Computed values

eta-AuSn4 (Ccce, #68) by DFT (PBEsol) (remark: doubtful) -> average DOS within approximately ±0.2 eV of the Fermi level 0.422 states/eV per atom
Sc6Y2CN (Fm-3m, #225) by r2SCAN meta-GGA -> average DOS within approximately ±0.2 eV of the Fermi level 1.770 states/eV per atom
KLaCr2O6 (P4/mmm), at 4 GPa by DFT-LDA -> average DOS within approximately ±0.2 eV of the Fermi level 0.510 states/eV per atom, DOS spin polarization near E_F 98.16 %, largest single-site spin moment (m_max) 1.994 μB
Ti2ZrMoSi4 (Pm, #6), uniaxially strained by +3.6% along [100] by DFT-LDA -> average DOS within approximately ±0.2 eV of the Fermi level 0.557 states/eV per atom, strain-induced change in total energy 15.48 meV per atom, tension-positive uniaxial stress 9.136 GPa
MoOS (P4/nmm, #129) by WC -> average DOS within approximately ±0.2 eV of the Fermi level 0.582 states/eV per atom
In2Cu3Sn2 (C2/m, #12) by WC -> average DOS within approximately ±0.2 eV of the Fermi level 0.403 states/eV per atom
VPBr, 2D sheet, in-plane strain: -1%, biaxial by DFT (PBEsol) -> average DOS within approximately ±0.2 eV of the Fermi level 0.900 states/eV per atom, largest single-site spin moment (m_max) 0.234 μB, strain-induced change in total energy 2.285 meV per atom, avg. in-plane σ_2D (tension > 0) -1.121 N/m
CoPdNi2Ge4 (Pm) by r2SCAN+rVV10 -> average DOS within approximately ±0.2 eV of the Fermi level 0.304 states/eV per atom
Ru2N (R-3m, #166), under +5.4% shear between [0001] and [1-100] by PW91 -> average DOS within approximately ±0.2 eV of the Fermi level 1.084 states/eV per atom, average Fermi velocity 4.188 10⁵ m/s, strain-induced change in total energy 3.820 meV per atom, σ_shear 1.953 GPa
HfZrSnS6 (P3m1), at 4 GPa by r2SCAN meta-GGA -> average DOS within approximately ±0.2 eV of the Fermi level 0.389 states/eV per atom
Fe2AuGa (Fm-3m) by DFT-LDA -> average DOS within approximately ±0.2 eV of the Fermi level 0.968 states/eV per atom, average Fermi velocity 3.041 10⁵ m/s, DOS spin polarization near E_F -55.82 %, largest single-site spin moment (m_max) 2.232 μB
IrAg2CuAl2 (P-4m2, #115) by DFT-LDA -> average DOS within approximately ±0.2 eV of the Fermi level 0.332 states/eV per atom